DFT results

According to r²SCAN+D3(BJ), the Cd$_{\mathrm{Ir}}$ defect (12-fold site) in Ir$_3$Si (iridium silicide) (#140) (4.17% Cd) has an electronic DOS in a window of about ±0.4 eV centered on the Fermi energy of 0.467 states/eV per atom.
As measured, bulk HgSe (F-43m) has a band gap of 0.0 eV (zero-gap material). According to DFT-HSE06, a (001)-oriented surface of HgSe (mercury selenide) (#59) (6.4 Å film) has a computed band gap of 1.2 eV.
According to DFT-PBEsol, a (100) film of YbRu$_2$Si$_2$ (ytterbium ruthenium silicide) (about 8 Å thick) (remark: doubtful) has an electronic DOS in a window of about ±0.2 eV centered on the Fermi energy of 1.893 states/eV per atom.
At the HSEsol level, the (110) surface of Ti3GeC (Cmcm) (6.0 Å film) (remark: doubtful: it includes the strain energy of another functional's geometry) shows an E$_{surf}$ of 2.8 J m⁻².
According to DFT-HSE06, a (10$\bar{1}$1)-oriented surface of Y$_2$Pd$_6$B (yttrium palladium boride) (#166) (9.7 Å film) has a computed band gap of 0.0 eV.
According to DFT-r2SCAN, the V$_{\mathrm{Fe}}^{0}$ defect (next to 11 Fe and 3 Rh) in intermetallic Fe$_7$Rh (#166) (32-atom cell, Fe-rich) has a defect formation enthalpy ΔH$_f$ of 2.0 eV.
At the HSEsol level, a (010)-oriented surface of Au$_4$ZnGe (gold zinc germanide) (#70) (6.7 Å film) (remark: doubtful: it includes the strain energy of another functional's geometry) shows an E$_{surf}$ of 1.0 J m⁻².
At the PET-OMAD-S+D3(BJ) (machine-learned potential) level, YAsS$_4$ (#2) shows a lowest optical phonon frequency at Γ (imaginary shown as negative) of 75.96 cm⁻¹.
At the EV93 level, the P$_{\mathrm{Te}}$ defect in Sr$_2$OTe (#129) (1 in 8) (remark: doubtful: differences from other cells or methods may come from unequal k-meshes, smearings or other settings) shows a largest single-site spin moment (m$_{max}$) of 0.300 Bohr magnetons.
According to TASK, a sheet of ZrSe2 (R-3m) (4 layers) (remark: doubtful) has an electron effective mass m* of 0.41 mₑ.
At the HSE06+D3 level, a sheet of CuAsF$_5$ (#15) (2 layers) (remark: not the ground state) shows a net magnetization of 0.1 Bohr magnetons per atom.
According to r²SCAN+D3(BJ)-ATM, a (010)-oriented surface of BaSr$_2$RhO$_5$ (barium strontium rhodium oxide) (#71) (8.9 Å film) has a work function of 3.8 eV.
According to DFT-PBEsol, intermetallic Zr$_2$Ni$_2$Li (#127) has a cell volume per atom of 16 Å3/atom.
According to DFT-HSE06, Ba$_2$MgB$_2$S$_6$ (#12) has a computed E$_g$ (direct) of 2.812 eV.
At the DFT-HSE06 level, a (110)-oriented surface of intermetallic MnFeGa (#107) (7.3 Å film) (remark: doubtful: the result may owe much to the strain of another method's geometry) shows a work function of 4.3 eV.
According to r²SCAN+rVV10, a neutral B vacancy in Y2Pt2Pd4B (I4/mmm) (36-atom cell, from the pure elements) has a defect formation enthalpy ΔH$_f$ of -0.1 eV.
At the DFT-PBEsol level, a (001)-oriented surface of Sc$_4$ZrN$_4$ (scandium zirconium nitride) (#87) (8.9 Å film) shows an electronic DOS in a window of about ±0.2 eV centered on the Fermi energy of 0.351 states/eV per atom.
According to EAM (force field), intermetallic NiAu$_4$Cu$_5$ (#123) has an elastic stiffness coefficient c$_{44}$ of 62.54 GPa, a Poisson's ratio (Voigt–Reuss–Hill average) of 0.380, a polycrystalline longitudinal elastic wave velocity v$_l$ of 3.454 km s⁻¹, a speed of sound (shear waves, polycrystal) of 1.518 km s⁻¹ and a θ$_D$ from elastic constants of 212.1 K.
According to DFT-HSE06, the (11-20) surface of Ga2AlBAs4 (R3m) (5.8 Å film) has an E$_{surf}$ of 0.6 J m⁻².
According to DFT-HSE06, a (110) film of CrIr4 (about 8 Å thick ({210} on the underlying cubic axes), with Co for the outermost Ir) (remark: doubtful) has a work function of 4.4 eV.
According to OFR2, a (010)-oriented surface of UCuO$_4$ (uranium copper oxide) (#14) (9.9 Å film) has an electronic DOS in a window of about ±0.2 eV centered on the Fermi energy of 0.612 states/eV per atom.
At the PET-OMat-S (machine-learned potential) level, intermetallic WCo$_2$Ni (#139) (remark: without LO-TO splitting) shows a highest Γ-point phonon frequency of 243 cm⁻¹.
According to DFT-r2SCAN, the Rh$_{\mathrm{Co}}$ defect (next to 6 Co, 3 Ni and 3 Pd) in intermetallic Co$_2$Pd$_2$Ni$_3$ (#160) (25% Rh) (remark: doubtful) has an electronic DOS in a window of about ±0.4 eV centered on the Fermi energy of 1.087 states/eV per atom.
At the HISS level, the (001) surface of RhSn4 (I41/acd) (17.4 Å film) (remark: doubtful: it includes the strain energy of another functional's geometry) shows an E$_{surf}$ of 0.6 J m⁻².